Calculated properties

Crystal, Space group, Case, Method, Result
triclinic CuC2NH2Br, "P-1, #2", (010) plane strained biaxially by +1.2%, HLE16, calculated Eg 1.3 eV
monoclinic ZnSn2C3N6, "C2/m, #12", pressurized to 16 GPa, r²SCAN, min. optical phonon freq. at Γ (imag. as negative) -206.3 cm⁻¹
cubic antiperovskite Mg3NSb, -, -, PET-OMAD-S (machine-learned potential), longitudinal wave speed cL in a polycrystal 6.141 km/s; isotropic aggregate VS 3.678 km/s; Debye temperature (elastic) 477.6 K
Cs2N3Br, P4/mbm, -, GGA-PBEsol, volume 27 Å³ per atom
triclinic KI2, "P-1, #2", -, GGA-PBEsol, direction-averaged optical dielectric constant 4.565; static refractive index n(0) averaged over directions 2.137
rhombohedral MoW2B6, "R-3m, #166", -, GGA-PBEsol, bulk modulus B0 328 GPa
rhombohedral Ga4AlP3As2, "R3m, #160", "+3% biaxial strain in (10-10), no Poisson relaxation", r²SCAN, ΔE vs. the undeformed cell 22.61 meV atom⁻¹; average of the two in-plane principal stresses (tension taken as positive) 5.303 GPa
orthorhombic LaSi3Ge2, "Imm2, #44", -, r²SCAN, volume 20 Å³ per atom
cubic MnPt3, "Pm-3m, #221", lattice fixed to that of MnFe3, r²SCAN, min. optical phonon freq. at Γ (imag. as negative) 166.4 cm⁻¹
GeSi5, Imm2, -, PET-OMAD-S (machine-learned potential), volume 20 Å³ per atom
tetragonal Zn2STe, "I-42d, #122", -, GGA-PBEsol, min. optical phonon freq. at Γ (imag. as negative) 65.85 cm⁻¹
hexagonal antiperovskite Ba3NBi, -, -, optPBE-vdW, volume 35 Å³ per atom